| compound | case | method | remark | result |
|---|---|---|---|---|
| aqueous reaction of [TeOF₅]⁻ with H₂O to give [TeOF₅(OH)]²⁻ and H⁺ | - | PBE0-D3(BJ)/SMD//B3LYP-D4 with no outer waters and a literature proton hydration energy | the same calculation in ωB97M-V/SMD missed its lab check; the method's mean absolute error on like measurements is 4.1 log units | pKa at 25 °C 18.3 |
| formation of [VOF₅]²⁻(aq) and H⁺(aq) from [VF₅(OH)]⁻(aq) | - | r2SCAN-D4/SMD//B3LYP-D4 with no outer waters and a literature proton hydration energy | the same calculation in ωB97M-V/SMD missed its lab check; the method's mean absolute error on like measurements is 4.0 log units | pKa at 25 °C -4.0 |
| aqueous reaction of [MoO₂F₂(OH)]⁻ with H₂O to give [MoO₃F₂(H₂O)]²⁻ and H⁺ | - | r2SCAN-D4/SMD//B3LYP-D4 with no outer waters and a literature proton hydration energy | the same calculation in ωB97M-V/SMD missed its lab check; the method's mean absolute error on like measurements is 4.0 log units | pKa at 25 °C 11.5 |
| aqueous deprotonation reaction [Y(OH)₂(H₂O)₅]⁺ → [Y(OH)₃(H₂O)₄] + H⁺ | - | ωB97M-V/C-PCM//B3LYP-D4 with no outer waters and a literature proton hydration energy | the same calculation in ωB97M-V/SMD missed its lab check | pKa at 25 °C 9.8 |
| the aqueous equilibrium [GeF2(OH)2(H2O)2] ⇌ [GeF2(OH)3]⁻ + H2O + H⁺ | - | r2SCAN-D4/SMD//B3LYP-D4 with no outer waters and a literature proton hydration energy | the same calculation in ωB97M-V/SMD missed its lab check; the method's mean absolute error on like measurements is 4.0 log units | pKa at 25 °C -4.2 |
| aqueous protolysis reaction [Ga(C₂H₈N₂)(H₂O)₄]³⁺ ⇄ [Ga(C₂H₈N₂)(OH)(H₂O)₃]²⁺ + H⁺ | ligand, in any protonation state: ethylenediamine | ωB97M-V/SMD//B3LYP-D4 with 12 explicit outer waters | this method missed its lab check; the method's mean absolute error on like measurements is 1.6 log units | pKa at 25 °C 4.6; standard Gibbs energy of reaction at 25 °C 26.3 kJ/mol |
| formation of [WO₂(C₂H₃O₂)(OH)₃]²⁻(aq) and H⁺(aq) from [WO₂(C₂H₃O₂)(OH)₂(H₂O)]⁻(aq) | ligand, in any protonation state: acetate | LC-ωPBE-D3(BJ)/SMD//B3LYP-D4 with no outer waters and a literature proton hydration energy | the same calculation in ωB97M-V/SMD missed its lab check; the method's mean absolute error on like measurements is 4.1 log units | pKa at 25 °C 12.9 |
| aqueous protolysis reaction [Hf(OH)(H₂O)₇]³⁺ ⇄ [Hf(OH)₂(H₂O)₆]²⁺ + H⁺ | - | DLPNO-CCSD(T)/CBS//B3LYP-D4 plus ωB97M-V/SMD solvation with no outer waters and a literature proton hydration energy | the same calculation in ωB97M-V/SMD missed its lab check; the method's mean absolute error on like measurements is 4.4 log units | pKa at 25 °C -1.3 |
| acid ionization [Zr(HPO₄)(OH)₂(H₂O)₃](aq) ⇌ H⁺(aq) + [Zr(HPO₄)(OH)₃(H₂O)₂]⁻(aq) | ligand, in any protonation state: phosphate | PBE0-D3(BJ)/SMD//B3LYP-D4 with no outer waters and a literature proton hydration energy | the same calculation in ωB97M-V/SMD missed its lab check; the method's mean absolute error on like measurements is 4.1 log units | pKa at 25 °C 3.5 |
| aqueous protolysis reaction [Co(NH₃)₄(H₂O)₂]³⁺ ⇄ [Co(NH₃)₄(OH)(H₂O)]²⁺ + H⁺ | - | PBE0-D3(BJ)/SMD//B3LYP-D4 with 12 explicit outer waters | the same calculation in ωB97M-V/SMD missed its lab check; the method's mean absolute error on like measurements is 2.2 log units | pKa at 25 °C 3.4 |
| reaction [Pb(OH)(H₂O)₄]⁺ ⇌ [Pb(OH)₂(H₂O)₂] + H₂O + H⁺ in aqueous solution | - | r2SCAN-D4/SMD//B3LYP-D4 with no outer waters and a literature proton hydration energy | the same calculation in ωB97M-V/SMD missed its lab check; the method's mean absolute error on like measurements is 4.0 log units | pKa at 25 °C 8.6 |
| dissociation C₂H₈O₇P₂ ⇌ C₂H₇O₇P₂⁻ + H⁺ in water | ligand, in any protonation state: 1-hydroxyethane-1,1-diphosphonate | ωB97M-V/SMD//B3LYP-D4 with 12 explicit outer waters | the method's mean absolute error on like measurements is 1.1 log units | pKa at 25 °C 2.5; standard Gibbs energy of reaction at 25 °C 14.0 kJ/mol |
| acid ionization [Co(C₆H₆O₇)(H₂O)₃](aq) ⇌ H⁺(aq) + [Co(C₆H₅O₇)(H₂O)₃]⁻(aq) | ligand, in any protonation state: citrate | PBE0-D3(BJ)/SMD//B3LYP-D4 with no outer waters and a literature proton hydration energy | the same calculation in ωB97M-V/SMD missed its lab check; the method's mean absolute error on like measurements is 4.1 log units | pKa at 25 °C 4.7 |
| the aqueous equilibrium [SrCl(H2O)7]⁺ ⇌ [SrCl(OH)(H2O)5] + H2O + H⁺ | - | ωB97M-V/SMD//B3LYP-D4 with no outer waters and a literature proton hydration energy | this method missed its lab check; the method's mean absolute error on like measurements is 4.1 log units | pKa at 25 °C 15.8; standard Gibbs energy of reaction at 25 °C 89.9 kJ/mol |
| [In(OH)(H₂O)₅]2+ = [In(OH)₂(H₂O)₄]+ + H+ (aqueous) | - | ωB97M-V/SMD//B3LYP-D4 with 12 explicit outer waters | this method missed its lab check; the method's mean absolute error on like measurements is 1.6 log units | pKa at 25 °C 3.1; standard Gibbs energy of reaction at 25 °C 17.9 kJ/mol |
| [GaF(H₂O)₅]2+ = [GaF(OH)(H₂O)₄]+ + H+ (aqueous) | - | ωB97M-V/SMD//B3LYP-D4 with 12 explicit outer waters | this method missed its lab check; the method's mean absolute error on like measurements is 1.6 log units | pKa at 25 °C 4.2; standard Gibbs energy of reaction at 25 °C 24.2 kJ/mol |
| acid ionization [Co(C₃H₂O₄)(H₂O)₄](aq) ⇌ H⁺(aq) + [Co(C₃H₂O₄)(OH)(H₂O)₃]⁻(aq) | ligand, in any protonation state: malonate | ωB97M-V/SMD//B3LYP-D4 with 12 explicit outer waters | this method missed its lab check; the method's mean absolute error on like measurements is 1.6 log units | pKa at 25 °C 9.3; standard Gibbs energy of reaction at 25 °C 53.2 kJ/mol |
| aqueous deprotonation reaction [Sc(OH)₂(H₂O)₄]⁺ → [Sc(OH)₃(H₂O)₃] + H⁺ | - | r2SCAN-D4/SMD//B3LYP-D4 with no outer waters and a literature proton hydration energy | the same calculation in ωB97M-V/SMD missed its lab check; the method's mean absolute error on like measurements is 4.0 log units; a structure keeps a stray imaginary mode | pKa at 25 °C 7.6 |
| acid ionization [Hf(C₆H₄O₂)(OH)₂(H₂O)₂](aq) ⇌ H⁺(aq) + [Hf(C₆H₄O₂)(OH)₃(H₂O)]⁻(aq) | ligand, in any protonation state: catecholate | r2SCAN-D4/SMD//B3LYP-D4 with 12 explicit outer waters | the same calculation in ωB97M-V/SMD missed its lab check; the method's mean absolute error on like measurements is 2.6 log units | pKa at 25 °C 4.1 |
| [Sn(OH)₂(H₂O)₄]2+ = [Sn(OH)₃(H₂O)₃]+ + H+ (aqueous) | - | r2SCAN-D4/SMD//B3LYP-D4 with 12 explicit outer waters | the same calculation in ωB97M-V/SMD missed its lab check; the method's mean absolute error on like measurements is 2.6 log units; a structure keeps a stray imaginary mode | pKa at 25 °C -0.7 |
| acid ionization [Ir(OH)₄(H₂O)₂](aq) ⇌ H⁺(aq) + [Ir(OH)₅(H₂O)]⁻(aq) | - | r2SCAN-D4/SMD//B3LYP-D4 with no outer waters and a literature proton hydration energy | the same calculation in ωB97M-V/SMD missed its lab check; the method's mean absolute error on like measurements is 4.0 log units | pKa at 25 °C 5.7 |
| the aqueous equilibrium [Ce(NO3)(H2O)7]²⁺ ⇌ [Ce(NO3)(OH)(H2O)6]⁺ + H⁺ | ligand, in any protonation state: nitrate | ωB97M-V/SMD//B3LYP-D4 with 12 explicit outer waters | this method missed its lab check; the method's mean absolute error on like measurements is 1.6 log units | pKa at 25 °C 5.1; standard Gibbs energy of reaction at 25 °C 29.0 kJ/mol |
| aqueous deprotonation reaction [Co(NO₃)(H₂O)₅]⁺ → [Co(NO₃)(OH)(H₂O)₄] + H⁺ | ligand, in any protonation state: nitrate | ωB97M-V/SMD//B3LYP-D4 with 12 explicit outer waters | this method missed its lab check; the method's mean absolute error on like measurements is 1.6 log units | pKa at 25 °C 7.8; standard Gibbs energy of reaction at 25 °C 44.7 kJ/mol |
| the aqueous equilibrium [Ga(C2O4)(H2O)4]⁺ ⇌ [Ga(C2O4)(OH)(H2O)3] + H⁺ | ligand, in any protonation state: oxalate | ωB97M-V/SMD//B3LYP-D4 with no outer waters and a literature proton hydration energy | this method missed its lab check; the method's mean absolute error on like measurements is 4.1 log units | pKa at 25 °C -1.9; standard Gibbs energy of reaction at 25 °C -10.8 kJ/mol |
| the aqueous equilibrium [Al(C2HO4)(H2O)4]²⁺ ⇌ [Al(C2O4)(H2O)4]⁺ + H⁺ | ligand, in any protonation state: oxalate | ωB97M-V/SMD//B3LYP-D4 with no outer waters and a literature proton hydration energy | this method missed its lab check; the method's mean absolute error on like measurements is 4.1 log units | pKa at 25 °C -9.2; standard Gibbs energy of reaction at 25 °C -52.5 kJ/mol |
| aqueous deprotonation reaction [Al(C₆H₄O₂)(H₂O)₄]⁺ → [Al(C₆H₄O₂)(OH)(H₂O)₃] + H⁺ | ligand, in any protonation state: catecholate | ωB97M-V/SMD//B3LYP-D4 with 12 explicit outer waters | this method missed its lab check; the method's mean absolute error on like measurements is 1.6 log units | pKa at 25 °C 4.8; standard Gibbs energy of reaction at 25 °C 27.4 kJ/mol |
| aqueous deprotonation reaction [VOCl(OH)(H₂O)₃]⁺ → [VO₂Cl(H₂O)₃] + H⁺ | - | PBE0-D3(BJ)/SMD//B3LYP-D4 with 12 explicit outer waters | the same calculation in ωB97M-V/SMD missed its lab check; the method's mean absolute error on like measurements is 2.2 log units | pKa at 25 °C -1.7 |
| formation of [WO₂(HPO₄)(OH)₂(H₂O)]²⁻(aq) and H⁺(aq) from [WO₂(HPO₄)(OH)(H₂O)₂]⁻(aq) | ligand, in any protonation state: phosphate | PBE0-D3(BJ)/SMD//B3LYP-D4 with 12 explicit outer waters | the same calculation in ωB97M-V/SMD missed its lab check; the method's mean absolute error on like measurements is 2.2 log units | pKa at 25 °C 4.3 |
| the aqueous equilibrium [Bi(OH)(H2O)5]²⁺ ⇌ [Bi(OH)2(H2O)4]⁺ + H⁺ | - | DLPNO-CCSD(T)/CBS//B3LYP-D4 plus ωB97M-V/SMD solvation with no outer waters and a literature proton hydration energy | the same calculation in ωB97M-V/SMD missed its lab check; the method's mean absolute error on like measurements is 4.4 log units | pKa at 25 °C 1.3 |
| reaction [Cu(C₆H₅O₂)(H₂O)₃]⁺ ⇌ [Cu(C₆H₄O₂)(H₂O)₂] + H₂O + H⁺ in aqueous solution | ligand, in any protonation state: catecholate | r2SCAN-D4/SMD//B3LYP-D4 with no outer waters and a literature proton hydration energy | the same calculation in ωB97M-V/SMD missed its lab check; the method's mean absolute error on like measurements is 4.0 log units; a ligand is largely a radical, so the oxidation state is only formal | pKa at 25 °C 3.9 |
| acid ionization [WO₂(C₃H₃O₄)(OH)(H₂O)](aq) ⇌ H⁺(aq) + [WO₂(C₃H₂O₄)(OH)(H₂O)]⁻(aq) | ligand, in any protonation state: malonate | r2SCAN-D4/SMD//B3LYP-D4 with 12 explicit outer waters | the same calculation in ωB97M-V/SMD missed its lab check; the method's mean absolute error on like measurements is 2.6 log units | pKa at 25 °C -2.8 |
| formation of [MoO₂(C₆H₅O₇)(OH)]²⁻(aq) and H⁺(aq) from [MoO₂(C₆H₆O₇)(OH)]⁻(aq) | ligand, in any protonation state: citrate | r2SCAN-D4/SMD//B3LYP-D4 with no outer waters and a literature proton hydration energy | the same calculation in ωB97M-V/SMD missed its lab check; the method's mean absolute error on like measurements is 4.0 log units | pKa at 25 °C 2.4 |